A15 Nb3Si (Pm-3n, No. 223) / MACE-MPA-0 (machine-learned potential) / formation energy -0.39 eV per atom